With HSE06//r2SCAN+rVV10, we obtain for amorphous HfO2 with 6.7 OH per nm², after replacing 3.3 OH per nm² by Cl (1.20 nm² cell) (remark: a rebuilt layer, which a real surface needn't reach; one patch of a glass that a learned potential made) a surface-modification-induced change in vacuum level relative to the electrostatic potential at the slab center of 1.42 eV.

Calculations on a surface O atom (bonded to 2 Al, and to Ru of the adsorbate; accepting an H bond from O; 0.1 Å below the adsorbate-free surface's top heavy atom) beside the adsorbed product of the step O-H* + Ru(EtCp)2 → O-Ru(EtCp)* + EtCpH on hydroxylated α-Al2O3(0001) (15.3 bridging OH/nm²) (at a coverage of 0.73/nm²) with PBEsol ΔSCF on r2SCAN+rVV10 geometries (remark: its lab check passed, but had no case like this; the product may have lower forms) yield an E_B(O 1s) (adsorbate-free surface E_vac = 0, calibrated to one experimental line) of 533.15 eV and an O 1s binding energy shift relative to the substrate peak of -1.19 eV.

With rev-vdW-DF2, we obtain for substitutional Cu at a top-layer Al site of the Al/Rh-terminated RhAl(110) surface a signed vertical distance of Cu above the clean slab's top atoms of -0.01 Å, a Δr(Cu) relative to the lattice site of 0.01 Å, a shortest d(Cu–Rh) of 2.63 Å, a shortest d(Cu–Al) of 2.91 Å, a Bader effective charge of Cu of 0.05 e and a max. host atom displacement of 0.08 Å.

With ωB97M-V//r2SCAN+rVV10, we obtain for the reaction O-Zr(C5H5)(NMe2)2* + O → O-Zr(C5H5)(NMe2)(NMeCH2)* + OH (hydrogen abstraction by a radical; following O-H* + ZrCp(NMe2)3 → O-Zr(C5H5)(NMe2)2* + HNMe2; the grafted Zr is bonded to two O of the surface) on hydroxylated monoclinic ZrO2(-111), with 4.5 bridging OH per nm² (1.33 nm² cell) (remark: not checked against measurements) a reaction energy after desorption of the gaseous product, relative to the separated reactants of -0.81 eV.